Simulation summary

We ran HISS on BaScGa in P4/nmm and found that its calculated band gap is 0.00 eV.
We ran r2SCAN+rVV10 on NbMoCN in R3m (constrained to the NbZrCN lattice) and found that its calculated band gap is 0.00 eV.
When RaAu2I6 in I4/mmm is calculated with HSEsol, the calculated band gap is 0.00 eV.
We ran r2SCAN+D3(BJ)-ATM on BaSrMg2Zn4Ge4 in C2/m and found that its calculated band gap is 0.00 eV.